r²SCAN+rVV10 gives a freestanding (011)-oriented monoclinic HfO2 (P21/c) thin film with a thickness of 8 cation layers (1 HCl adsorbed on each surface per 37 Å² cell) (remark: not checked against measurements) a surface stress along the 5.09 Å cell edge (tensile positive) of -1.73 N/m, a surface stress σ_s perpendicular to the 5.09 Å cell vector (negative if compressive) of 1.94 N/m and a shear surface stress along the 5.09 Å cell edge (absolute value) of 0.16 N/m.